First-principles data

[PET-OMat-S (machine-learned potential)] ScNbC2 [R-3m]: elastic constant C44 = 165.3 GPa, Poisson's ratio (Hill average) = 0.206, longitudinal speed of sound in a polycrystal = 8.776 km/s, transverse speed of sound in a polycrystal = 5.337 km/s, elastic Debye temperature = 769.1 K
[PBEsol+U] AgHgAlTe3 [Cm]: volume = 31.5 Å³/atom
[optB86b-vdW] NbF4 [I4/mmm]: volume = 13.4 Å³/atom
[MACE-MPA-0 (machine-learned potential)] BaRuGa3 [I4mm]: shear modulus (Hill average) = 18.55 GPa, Young's modulus (Hill average) = 50.08 GPa, elastic constant C11 = 133.1 GPa, elastic constant C12 = 15.90 GPa, elastic constant C13 = 37.59 GPa, elastic constant C33 = 67.21 GPa
[LDA] Ti2Ni [I4/mmm], -1.2% biaxial strain in the (001) plane (remark: without LO-TO splitting): highest zone-center phonon = 333 cm-1
[MACE-MPA-0+D3(BJ) (machine-learned potential)] SnGeTiO6 [P312]: elastic constant C44 = 113.7 GPa, Poisson's ratio (Hill average) = 0.275, longitudinal speed of sound in a polycrystal = 7.541 km/s, transverse speed of sound in a polycrystal = 4.200 km/s, elastic Debye temperature = 632.9 K
[HSEsol] CaCu2InS4 [I-42m]: calculated band gap = 0.00 eV
[v2-sregTM] chalcopyrite ZnGeP2 [I-42d]: calculated smallest direct gap = 1.431 eV [lab value: smallest direct gap 2.34 eV (300 K, reflectance spectra)]
[HSE06] Hf2Ti2Al3 [P6/mmm]: density of states within about 0.4 eV of the Fermi level = 0.403 states/eV per atom, shear modulus (Hill average) = 98.04 GPa, Young's modulus (Hill average) = 232.4 GPa, elastic constant C11 = 255.3 GPa, elastic constant C12 = 52.20 GPa, elastic constant C13 = 66.44 GPa
[PBEsol] WRuRhPt [Pmmm]: density = 17.01 g/cm³, mean distance to the nearest neighbour = 2.687 Å, lattice constant a = 3.766 Å, lattice constant b = 3.834 Å, lattice constant c = 3.940 Å, mean distance from the W site to its 12 nearest neighbours = 2.721 Å
[DSH] Li2AlIrO4 [P2/m]: calculated band gap = 4.88 eV
[r2SCAN] KCd2InTe2Se2 [Fmm2]: electron effective mass = 0.14 m_e
[PET-OMat-S (machine-learned potential)] AgZn2AlO4 [I-42m]: shear modulus (Hill average) = 33.39 GPa, Young's modulus (Hill average) = 91.72 GPa, elastic constant C11 = 160.8 GPa, elastic constant C12 = 117.3 GPa, elastic constant C13 = 105.9 GPa, elastic constant C33 = 127.5 GPa
[PBEsol] Ag2Cu3Al2 [C2/m]: density of states within about 0.2 eV of the Fermi level = 0.265 states/eV per atom, shear modulus (Hill average) = 37.56 GPa, Young's modulus (Hill average) = 103.0 GPa, Poisson's ratio (Hill average) = 0.371, longitudinal speed of sound in a polycrystal = 4.804 km/s, transverse speed of sound in a polycrystal = 2.174 km/s
[r²SCAN+rVV10+SOC] 2H-VS2: magnetic moment = 0.32 μB/atom
[N12] SrAg2Se2 [P-3m1]: volume = 24.2 Å³/atom
[HISS] CaYZn4 [Immm]: volume = 21.1 Å³/atom
[HSE06] PtTe [P42/mmc]: calculated band gap = 0.00 eV [lab value: PtTe (orthorhombic): band gap 0 eV (a metal, no gap)]
[PBEsol] NaTlIn2Cl4 [P2/m]: mean electronic relative permittivity = 4.794, long-wavelength refractive index (mean over directions) = 2.190
[PBEsol] Sr2Sn4SbAs3 [Cm]: calculated band gap = 0.00 eV
[HSE06] Nb4Co3Ir [I4/mmm] (remark: without LO-TO splitting): highest zone-center phonon = 274 cm-1
[r²SCAN+rVV10] HfFePt2 [P4/mmm]: density of states within about 0.4 eV of the Fermi level = 0.456 states/eV per atom, spin polarisation near the Fermi level = -53.57 %, largest spin moment on one atom = 2.656 μB
[PET-OMat-S (machine-learned potential)] Nb2FePtSn2 [I-42d], -1.5% biaxial strain in the (100) plane: energy relative to the unstrained cell = 7.463 meV/atom, mean in-plane stress, positive in tension = -4.172 GPa
[r2SCAN] CuMoO4-III, -4.5% biaxial strain in the (010) plane (remark: not the ground state; doubtful: two programs disagree under PBEsol): magnetic moment = 0.17 μB/atom